DFT results

At the r²SCAN + Boltzmann transport with a constant mean free path level, GaPdSc in Pnma (geometry optimized at the r²SCAN level, axis convention b < a < c) (remark: this method missed its lab check; a component's sign depends on the scattering that is assumed; the bands' parts of the mean Hall coefficient nearly cancel, so unequal scattering could change even its sign; so anisotropic that a polycrystal's value can lie far from the mean) shows an ordinary weak-field Hall coefficient at 295 K (negative if electron-like) (field along a) of 3.73 ×10⁻¹⁰ m³/C, an ordinary weak-field Hall coefficient at 295 K (negative if electron-like) (field along b) of -0.342 ×10⁻¹⁰ m³/C, an ordinary weak-field Hall coefficient at 295 K (negative if electron-like) (field along c) of -0.703 ×10⁻¹⁰ m³/C and an ordinary weak-field Hall coefficient at 295 K (negative if electron-like) (averaged over directions) of 0.896 ×10⁻¹⁰ m³/C. According to r²SCAN + spin-orbit coupling + Boltzmann transport with a constant relaxation time, MoNi3 in Pmmn (r2SCAN structure, axes a < c < b) (remark: the same calculation in r2SCAN missed its lab check on Hall coefficients for a constant mean free path; a component's sign depends on the scattering that is assumed; so anisotropic that a polycrystal's value can lie far from the mean) has an ordinary weak-field Hall coefficient at 295 K (negative if electron-like) (field along a) of 3.27 ×10⁻¹⁰ m³/C, an ordinary weak-field Hall coefficient at 295 K (negative if electron-like) (field along b) of 1.66 ×10⁻¹⁰ m³/C, an ordinary weak-field Hall coefficient at 295 K (negative if electron-like) (field along c) of 0.860 ×10⁻¹⁰ m³/C and an ordinary weak-field Hall coefficient at 295 K (negative if electron-like) (averaged over directions) of 1.93 ×10⁻¹⁰ m³/C. At the LAK + Boltzmann transport with a constant relaxation time level, La10O3Si8 in P6/mmm (DFT-r2SCAN optimised crystal structure) (remark: the same calculation in r2SCAN missed its lab check on Hall coefficients for a constant mean free path) shows an ordinary weak-field Hall coefficient at 295 K (negative if electron-like) (field along a) of -0.594 ×10⁻¹⁰ m³/C, an ordinary weak-field Hall coefficient at 295 K (negative if electron-like) (field along c) of -6.44 ×10⁻¹⁰ m³/C and an ordinary weak-field Hall coefficient at 295 K (negative if electron-like) (averaged over directions) of -2.54 ×10⁻¹⁰ m³/C. According to HSE06 + Boltzmann transport with a constant relaxation time, In2LaPd in Cmcm (r2SCAN cell and atomic positions, with b > c > a) (remark: the same calculation in r2SCAN missed its lab check on Hall coefficients for a constant mean free path; a component's sign depends on the scattering that is assumed) has an ordinary weak-field Hall coefficient at 295 K (negative if electron-like) (field along a) of 0.791 ×10⁻¹⁰ m³/C, an ordinary weak-field Hall coefficient at 295 K (negative if electron-like) (field along b) of -2.36 ×10⁻¹⁰ m³/C, an ordinary weak-field Hall coefficient at 295 K (negative if electron-like) (field along c) of 3.91 ×10⁻¹⁰ m³/C and an ordinary weak-field Hall coefficient at 295 K (negative if electron-like) (averaged over directions) of 0.782 ×10⁻¹⁰ m³/C. According to r²SCAN + Boltzmann transport with a constant relaxation time, L12 zirconium trialuminide in Pm-3m (DFT-r2SCAN optimised crystal structure) (remark: this method missed its lab check on Hall coefficients for a constant mean free path) has an ordinary weak-field Hall coefficient at 295 K (negative if electron-like) of -2.13 ×10⁻¹⁰ m³/C. According to HSE06 + Boltzmann transport with a constant mean free path, LaMg2Ni in Cmcm (r2SCAN cell and atomic positions, with b > c > a) (remark: the same calculation in r2SCAN missed its lab check; a component's sign depends on the scattering that is assumed; so anisotropic that a polycrystal's value can lie far from the mean) has an ordinary weak-field Hall coefficient at 295 K (negative if electron-like) (field along a) of 9.33 ×10⁻¹⁰ m³/C, an ordinary weak-field Hall coefficient at 295 K (negative if electron-like) (field along b) of 1.26 ×10⁻¹⁰ m³/C, an ordinary weak-field Hall coefficient at 295 K (negative if electron-like) (field along c) of -1.77 ×10⁻¹⁰ m³/C and an ordinary weak-field Hall coefficient at 295 K (negative if electron-like) (averaged over directions) of 2.94 ×10⁻¹⁰ m³/C. At the LAK + Boltzmann transport with a constant relaxation time level, Ca2GePd2 in Fdd2 (at the r2SCAN equilibrium geometry, lattice constants ordered c < a < b) (remark: the same calculation in r2SCAN missed its lab check on Hall coefficients for a constant mean free path; the mean Hall coefficient's sign depends on the scattering that is assumed; so anisotropic that a polycrystal's value can lie far from the mean) shows an ordinary weak-field Hall coefficient at 295 K (negative if electron-like) (field along a) of 0.355 ×10⁻¹⁰ m³/C, an ordinary weak-field Hall coefficient at 295 K (negative if electron-like) (field along b) of -16.4 ×10⁻¹⁰ m³/C, an ordinary weak-field Hall coefficient at 295 K (negative if electron-like) (field along c) of 35.7 ×10⁻¹⁰ m³/C and an ordinary weak-field Hall coefficient at 295 K (negative if electron-like) (averaged over directions) of 6.56 ×10⁻¹⁰ m³/C. According to HSE06 + Boltzmann transport with a constant relaxation time, HfRh3 in Pm-3m (DFT-r2SCAN optimised crystal structure) (remark: the same calculation in r2SCAN missed its lab check on Hall coefficients for a constant mean free path) has an ordinary weak-field Hall coefficient at 295 K (negative if electron-like) of 2.14 ×10⁻¹⁰ m³/C. According to HSE06 + Boltzmann transport with a constant relaxation time, As2CaPd2 in I4/mmm (DFT-r2SCAN optimised crystal structure) (remark: the same calculation in r2SCAN missed its lab check on Hall coefficients for a constant mean free path) has an ordinary weak-field Hall coefficient at 295 K (negative if electron-like) (field along a) of -0.591 ×10⁻¹⁰ m³/C, an ordinary weak-field Hall coefficient at 295 K (negative if electron-like) (field along c) of -0.323 ×10⁻¹⁰ m³/C and an ordinary weak-field Hall coefficient at 295 K (negative if electron-like) (averaged over directions) of -0.502 ×10⁻¹⁰ m³/C. At the LAK + Boltzmann transport with a constant relaxation time level, β-GeN2Sr2 (structure optimized with r2SCAN, axes chosen so that c > b > a) (remark: the same calculation in r2SCAN missed its lab check on Hall coefficients for a constant mean free path; its Fermi surface is small, so slight doping could change this greatly; the mean Hall coefficient's sign depends on the scattering that is assumed; so anisotropic that a polycrystal's value can lie far from the mean) shows an ordinary weak-field Hall coefficient at 295 K (negative if electron-like) (field along a) of 296 ×10⁻¹⁰ m³/C, an ordinary weak-field Hall coefficient at 295 K (negative if electron-like) (field along b) of 34.7 ×10⁻¹⁰ m³/C, an ordinary weak-field Hall coefficient at 295 K (negative if electron-like) (field along c) of -94.3 ×10⁻¹⁰ m³/C and an ordinary weak-field Hall coefficient at 295 K (negative if electron-like) (averaged over directions) of 79.0 ×10⁻¹⁰ m³/C. According to PBEsol + Boltzmann transport with a constant mean free path, CuLaSi in P6_3/mmc (DFT-r2SCAN optimised crystal structure) (remark: the same calculation in r2SCAN missed its lab check; the mean Hall coefficient's sign depends on the scattering that is assumed; so anisotropic that a polycrystal's value can lie far from the mean) has an ordinary weak-field Hall coefficient at 295 K (negative if electron-like) (field along a) of -10.2 ×10⁻¹⁰ m³/C, an ordinary weak-field Hall coefficient at 295 K (negative if electron-like) (field along c) of -3.69 ×10⁻¹⁰ m³/C and an ordinary weak-field Hall coefficient at 295 K (negative if electron-like) (averaged over directions) of -8.05 ×10⁻¹⁰ m³/C. At the r²SCAN + Boltzmann transport with a constant relaxation time level, La3Ni4Si4 in Immm (structure optimized with r2SCAN, axes chosen so that c > b > a) (remark: this method missed its lab check on Hall coefficients for a constant mean free path; a component's sign depends on the scattering that is assumed) shows an ordinary weak-field Hall coefficient at 295 K (negative if electron-like) (field along a) of 1.69 ×10⁻¹⁰ m³/C, an ordinary weak-field Hall coefficient at 295 K (negative if electron-like) (field along b) of 4.26 ×10⁻¹⁰ m³/C, an ordinary weak-field Hall coefficient at 295 K (negative if electron-like) (field along c) of -1.37 ×10⁻¹⁰ m³/C and an ordinary weak-field Hall coefficient at 295 K (negative if electron-like) (averaged over directions) of 1.53 ×10⁻¹⁰ m³/C. According to LAK + Boltzmann transport with a constant mean free path, Bi2Rh3S2 in C2/m (DFT structure at the r2SCAN level, a axis longest and c shortest) (remark: the same calculation in r2SCAN missed its lab check; a component's sign depends on the scattering that is assumed; so anisotropic that a polycrystal's value can lie far from the mean) has an ordinary weak-field Hall coefficient at 295 K (negative if electron-like) (averaged over directions) of -3.22 ×10⁻¹⁰ m³/C. According to LAK + Boltzmann transport with a constant mean free path, Cu4Se3Tl in P4/mmm (DFT-r2SCAN optimised crystal structure) (remark: the same calculation in r2SCAN missed its lab check; the mean Hall coefficient's sign depends on the scattering that is assumed; so anisotropic that a polycrystal's value can lie far from the mean) has an ordinary weak-field Hall coefficient at 295 K (negative if electron-like) (field along a) of 4.21 ×10⁻¹⁰ m³/C, an ordinary weak-field Hall coefficient at 295 K (negative if electron-like) (field along c) of 8.79 ×10⁻¹⁰ m³/C and an ordinary weak-field Hall coefficient at 295 K (negative if electron-like) (averaged over directions) of 5.74 ×10⁻¹⁰ m³/C. At the r²SCAN + spin-orbit coupling + Boltzmann transport with a constant mean free path level, CaPb3 in Pm-3m (DFT-r2SCAN optimised crystal structure) (remark: the same calculation in r2SCAN missed its lab check; the lattice has imaginary phonons at 295 K in one or more functionals) shows an ordinary weak-field Hall coefficient at 295 K (negative if electron-like) of -13.4 ×10⁻¹⁰ m³/C. At the PBEsol + Boltzmann transport with a constant mean free path level, beta-Ta2H in C222 (r2SCAN structure, axes a < b < c) (remark: the same calculation in r2SCAN missed its lab check) shows an ordinary weak-field Hall coefficient at 295 K (negative if electron-like) (field along a) of 2.54 ×10⁻¹⁰ m³/C, an ordinary weak-field Hall coefficient at 295 K (negative if electron-like) (field along b) of 1.57 ×10⁻¹⁰ m³/C, an ordinary weak-field Hall coefficient at 295 K (negative if electron-like) (field along c) of 1.06 ×10⁻¹⁰ m³/C and an ordinary weak-field Hall coefficient at 295 K (negative if electron-like) (averaged over directions) of 1.72 ×10⁻¹⁰ m³/C. According to r²SCAN + Boltzmann transport with a constant mean free path, BaIr2Si2 in P2_1/c (r2SCAN-relaxed structure, b < c < a) (remark: this method missed its lab check; the bands' parts of the mean Hall coefficient nearly cancel, so unequal scattering could change even its sign; so anisotropic that a polycrystal's value can lie far from the mean) has an ordinary weak-field Hall coefficient at 295 K (negative if electron-like) (averaged over directions) of 3.29 ×10⁻¹⁰ m³/C. At the PBEsol + Boltzmann transport with a constant mean free path level, filled skutterudite Co4Sb12Sn (DFT-r2SCAN optimised crystal structure) (remark: the same calculation in r2SCAN missed its lab check) shows an ordinary weak-field Hall coefficient at 295 K (negative if electron-like) of -4.75 ×10⁻¹⁰ m³/C. According to r²SCAN + Boltzmann transport with a constant relaxation time, LuPt in Pnma (r2SCAN-relaxed structure, b < c < a) (remark: this method missed its lab check on Hall coefficients for a constant mean free path; a component's sign depends on the scattering that is assumed) has an ordinary weak-field Hall coefficient at 295 K (negative if electron-like) (field along a) of 0.655 ×10⁻¹⁰ m³/C, an ordinary weak-field Hall coefficient at 295 K (negative if electron-like) (field along b) of 1.15 ×10⁻¹⁰ m³/C, an ordinary weak-field Hall coefficient at 295 K (negative if electron-like) (field along c) of 1.60 ×10⁻¹⁰ m³/C and an ordinary weak-field Hall coefficient at 295 K (negative if electron-like) (averaged over directions) of 1.14 ×10⁻¹⁰ m³/C. According to r²SCAN + Boltzmann transport with electron-phonon scattering, θ-copper dialuminide in I4/mcm (remark: this method missed its lab check on Hall coefficients for a constant mean free path) has an ordinary weak-field Hall coefficient at 295 K (negative if electron-like) (field along a) of 0.708 ×10⁻¹⁰ m³/C, an ordinary weak-field Hall coefficient at 295 K (negative if electron-like) (field along c) of -0.450 ×10⁻¹⁰ m³/C, an ordinary weak-field Hall coefficient at 295 K (negative if electron-like) (averaged over directions) of 0.322 ×10⁻¹⁰ m³/C and a phonon-limited Hall mobility at 295 K (from the means over directions) of 5.9 cm²/(V s). At the r²SCAN + spin-orbit coupling + Boltzmann transport with a constant mean free path level, WC-type molybdenum phosphide (DFT-r2SCAN optimised crystal structure) (remark: the same calculation in r2SCAN missed its lab check; the mean Hall coefficient's sign depends on the scattering that is assumed) shows an ordinary weak-field Hall coefficient at 295 K (negative if electron-like) (field along a) of 1.68 ×10⁻¹⁰ m³/C, an ordinary weak-field Hall coefficient at 295 K (negative if electron-like) (field along c) of -2.26 ×10⁻¹⁰ m³/C and an ordinary weak-field Hall coefficient at 295 K (negative if electron-like) (averaged over directions) of 0.366 ×10⁻¹⁰ m³/C. According to r²SCAN + spin-orbit coupling + Boltzmann transport with a constant mean free path, Ge3Hf5 in P6_3/mcm (DFT-r2SCAN optimised crystal structure) (remark: the same calculation in r2SCAN missed its lab check) has an ordinary weak-field Hall coefficient at 295 K (negative if electron-like) (field along a) of -1.29 ×10⁻¹⁰ m³/C, an ordinary weak-field Hall coefficient at 295 K (negative if electron-like) (field along c) of 8.21 ×10⁻¹⁰ m³/C and an ordinary weak-field Hall coefficient at 295 K (negative if electron-like) (averaged over directions) of 1.88 ×10⁻¹⁰ m³/C. At the PBEsol + Boltzmann transport with a constant relaxation time level, B2BaRh2 in I4/mmm (DFT-r2SCAN optimised crystal structure) (remark: the same calculation in r2SCAN missed its lab check on Hall coefficients for a constant mean free path; the mean Hall coefficient's sign depends on the scattering that is assumed) shows an ordinary weak-field Hall coefficient at 295 K (negative if electron-like) (field along a) of -7.41 ×10⁻¹⁰ m³/C, an ordinary weak-field Hall coefficient at 295 K (negative if electron-like) (field along c) of 16.5 ×10⁻¹⁰ m³/C and an ordinary weak-field Hall coefficient at 295 K (negative if electron-like) (averaged over directions) of 0.574 ×10⁻¹⁰ m³/C. At the r²SCAN + spin-orbit coupling + Boltzmann transport with a constant mean free path level, 1T-rhodium ditelluride (DFT-r2SCAN optimised crystal structure) (remark: the same calculation in r2SCAN missed its lab check; without dispersion, so weakly bound layers or chains may lie too far apart) shows an ordinary weak-field Hall coefficient at 295 K (negative if electron-like) (field along a) of 1.08 ×10⁻¹⁰ m³/C, an ordinary weak-field Hall coefficient at 295 K (negative if electron-like) (field along c) of 3.31 ×10⁻¹⁰ m³/C and an ordinary weak-field Hall coefficient at 295 K (negative if electron-like) (averaged over directions) of 1.82 ×10⁻¹⁰ m³/C. According to LAK + Boltzmann transport with a constant mean free path, In4Rb in I4/mmm (DFT-r2SCAN optimised crystal structure) (remark: the same calculation in r2SCAN missed its lab check; a component's sign depends on the scattering that is assumed; so anisotropic that a polycrystal's value can lie far from the mean) has an ordinary weak-field Hall coefficient at 295 K (negative if electron-like) (field along a) of 1.74 ×10⁻¹⁰ m³/C, an ordinary weak-field Hall coefficient at 295 K (negative if electron-like) (field along c) of 4.31 ×10⁻¹⁰ m³/C and an ordinary weak-field Hall coefficient at 295 K (negative if electron-like) (averaged over directions) of 2.60 ×10⁻¹⁰ m³/C. At the LAK + Boltzmann transport with a constant relaxation time level, L21 GaNi2V (DFT-r2SCAN optimised crystal structure) (remark: the same calculation in r2SCAN missed its lab check on Hall coefficients for a constant mean free path; the lattice has imaginary phonons at 295 K in one or more functionals) shows an ordinary weak-field Hall coefficient at 295 K (negative if electron-like) of 1.45 ×10⁻¹⁰ m³/C. At the PBEsol + Boltzmann transport with a constant relaxation time level, LuNiSn in Pnma (geometry optimized at the r²SCAN level, axis convention b < a < c) (remark: the same calculation in r2SCAN missed its lab check on Hall coefficients for a constant mean free path) shows an ordinary weak-field Hall coefficient at 295 K (negative if electron-like) (field along a) of 6.83 ×10⁻¹⁰ m³/C, an ordinary weak-field Hall coefficient at 295 K (negative if electron-like) (field along b) of 0.072 ×10⁻¹⁰ m³/C, an ordinary weak-field Hall coefficient at 295 K (negative if electron-like) (field along c) of 2.98 ×10⁻¹⁰ m³/C and an ordinary weak-field Hall coefficient at 295 K (negative if electron-like) (averaged over directions) of 3.29 ×10⁻¹⁰ m³/C. According to HSE06 + Boltzmann transport with a constant mean free path, La2Ni2Zn in Immm (r2SCAN structure, axes a < b < c) (remark: the same calculation in r2SCAN missed its lab check; a component's sign depends on the scattering that is assumed) has an ordinary weak-field Hall coefficient at 295 K (negative if electron-like) (field along a) of 1.00 ×10⁻¹⁰ m³/C, an ordinary weak-field Hall coefficient at 295 K (negative if electron-like) (field along b) of 3.44 ×10⁻¹⁰ m³/C, an ordinary weak-field Hall coefficient at 295 K (negative if electron-like) (field along c) of 1.20 ×10⁻¹⁰ m³/C and an ordinary weak-field Hall coefficient at 295 K (negative if electron-like) (averaged over directions) of 1.88 ×10⁻¹⁰ m³/C. According to RPBE + Boltzmann transport with electron-phonon scattering, Sr2N in R-3m (remark: the same calculation in r2SCAN missed its lab check on Hall coefficients for a constant mean free path; without dispersion, so weakly bound layers or chains may lie too far apart; so anisotropic that a polycrystal's value can lie far from the mean) has an ordinary weak-field Hall coefficient at 295 K (negative if electron-like) (field along a) of -8.89 ×10⁻¹⁰ m³/C, an ordinary weak-field Hall coefficient at 295 K (negative if electron-like) (field along c) of -6.08 ×10⁻¹⁰ m³/C, an ordinary weak-field Hall coefficient at 295 K (negative if electron-like) (averaged over directions) of -7.95 ×10⁻¹⁰ m³/C and a phonon-limited Hall mobility at 295 K (from the means over directions) of 67 cm²/(V s). According to LAK + Boltzmann transport with a constant mean free path, CsCl-type GaIr in Pm-3m (DFT-r2SCAN optimised crystal structure) (remark: the same calculation in r2SCAN missed its lab check; the mean Hall coefficient's sign depends on the scattering that is assumed) has an ordinary weak-field Hall coefficient at 295 K (negative if electron-like) of -1.98 ×10⁻¹⁰ m³/C. According to HSE06 + Boltzmann transport with a constant mean free path, Ir3Zr5 in P6_3/mcm (DFT-r2SCAN optimised crystal structure) (remark: the same calculation in r2SCAN missed its lab check; so anisotropic that a polycrystal's value can lie far from the mean) has an ordinary weak-field Hall coefficient at 295 K (negative if electron-like) (field along a) of 0.734 ×10⁻¹⁰ m³/C, an ordinary weak-field Hall coefficient at 295 K (negative if electron-like) (field along c) of -11.4 ×10⁻¹⁰ m³/C and an ordinary weak-field Hall coefficient at 295 K (negative if electron-like) (averaged over directions) of -3.31 ×10⁻¹⁰ m³/C. According to r²SCAN + spin-orbit coupling + Boltzmann transport with a constant mean free path, YAl2Si2 in P-3m1 (r2SCAN structure) (remark: the same calculation in r2SCAN missed its lab check; so anisotropic that a polycrystal's value can lie far from the mean) has an ordinary weak-field Hall coefficient at 295 K (negative if electron-like) (field along a) of -7.71 ×10⁻¹⁰ m³/C, an ordinary weak-field Hall coefficient at 295 K (negative if electron-like) (field along c) of -2.43 ×10⁻¹⁰ m³/C and an ordinary weak-field Hall coefficient at 295 K (negative if electron-like) (averaged over directions) of -5.95 ×10⁻¹⁰ m³/C.